Calculated properties

amorphous Nb2O5, reaction Nb-O + HF → Nb-F + H-O of one molecule with one Nb-O bond, at one 2 Å bond picked as typical, with the attacked Nb bonded to 6 O, and the leaving O to 2 Nb at an angle of 163° to the bond by transition-state theory on r2SCAN+rVV10 (remark: not checked against measurements; a learned potential made the glass; other bonds change too; the search is unsure in glasses with a metal; the attacked bond doesn't fully break; no tunnelling or back reaction) -> base-10 logarithm of the per-bond reaction rate in s⁻¹ under equilibrium with the gas phase (p = 1 bar, T = 400 °C) 3.9, base-10 logarithm of the per-bond reaction rate in s⁻¹ under equilibrium with the gas phase (p = 1 bar, T = 900 °C) 4.6
reaction SiH2I2* → SiH2I* + I* on Ni-terminated δ-Ni2Si(100) (axes b < a < c) precovered with 5.7 I per nm², cell cross-section 1.05 nm^2 by harmonic transition-state theory on RPBE//rev-vdW-DF2 (remark: an adsorbed state may be short-lived; a lower path, on which other bonds change too, may exist) -> log10 of the reverse rate coefficient in s⁻¹ per surface site at 300 °C, for unit coverages of the reacting species 7.0
Mo(110) with half a monolayer of O adsorbed at three-fold hollows in a (2×1) pattern, surface Mo atom (bonded to 2 O and 10 Mo, and to C of the adsorbate; 1.1 Å below the adsorbate-free surface's top heavy atom) beside the adsorbed product of the step InMe3 → InMe2* + Me*, adsorbed at a surface density of 0.89 × 10¹⁴ per cm² by PBEsol ΔSCF on r2SCAN+rVV10 geometries (remark: its lab check passed, but had no case like this; the product may have lower forms) -> Mo 3d5/2 BE (vs. E_F, one-point calibration to experiment) 228.31 eV, Mo 3d5/2 CLS relative to the substrate component 0.42 eV
amorphous oxide with a metal composition of In:Ga:Zn = 3:2:1, O atom (bonded to 2 In and 1 Ga; to 3 In and 1 Ga without the defect; 3.86 Å from the defect) at an O vacancy (charge 0; the missing O was bonded to 3 In; nearest metals In at 1.9 Å, In at 1.9 Å, In at 2.5 Å, In at 3.0 Å and Ga at 3.4 Å) by LAK on r2SCAN geometries (remark: such values missed their lab check; a learned potential made the glass) -> electric quadrupole coupling constant C_Q of the O-17 nucleus 5.54 MHz
the third intermediate in the aqueous cleavage of the Si-O bond of SiF3-OH by water (helped by H3PO4), 3 further explicit waters, etchant at 1 mol/L, associative path; at this point: adduct by B3LYP-D4/C-PCM -> length of the Si–O bond to the leaving group 1.827 Å
gaseous RuI2, name: ruthenium diiodide by G0W0@ωB97X-D3(BJ)//ωB97X-D3(BJ) (remark: not checked against measurements) -> ionization energy of occupied level 13, counted from the highest, degenerate levels grouped 13.5 eV, ionization energy of occupied level 14, counted from the highest, degenerate levels grouped 20.8 eV, ionization energy of occupied level 15, counted from the highest, degenerate levels grouped 21.3 eV
bare α-quartz SiO2(0001) closed by siloxane bridges, etch step (*O)2SiF2 + HF(g) + HF(g) → (*O)SiF3 + *OH + HF(g) (HF breaking the Si-O back bond, with a second HF as the proton's relay; once the site has reacted with 2 HF), supercell cross-section 1.44 nm² by transition-state theory on rev-vdW-DF2//r2SCAN+rVV10 (remark: r2SCAN+rVV10 missed its lab check on barriers) -> base-10 logarithm of the first-order rate constant in s⁻¹ for reaction of the adsorbed reactant at 25 °C 0.6, base-10 logarithm of the first-order rate constant in s⁻¹ for reaction of the adsorbed reactant at 250 °C 5.2, base-10 logarithm of the first-order rate constant in s⁻¹ for reaction of the adsorbed reactant at 600 °C 7.5
reaction Ni(iPr-dad)2* → Ni(iPr-dad)* + iPr-dad* on Al-terminated Ni2Al3(10-11), iPr-dad: 1,4-diisopropyl-1,4-diazabutadiene by harmonic transition-state theory on rev-vdW-DF2 (remark: this method missed its lab check on barriers; the path may rise further; only an estimate, as no saddle converged) -> 200 °C forward rate constant, log10(k/s⁻¹) 0.5, 300 °C forward rate constant, log10(k/s⁻¹) 2.6, 400 °C forward rate constant, log10(k/s⁻¹) 4.0, reactive sticking coefficient at 300 °C (log10) 0.0